An O atom (bonded to 1 In and 2 Zn at 1.92 to 2.33 Å) in amorphous InGaZnO4 (cooled at 3 K/ps) (defect-free, quenched sample 2) was studied in HSE06 on r2SCAN geometries (remark: such values missed their lab check; a learned potential made the glass), where its ¹⁷O NMR quadrupolar coupling parameter C_Q equals 1.53 MHz.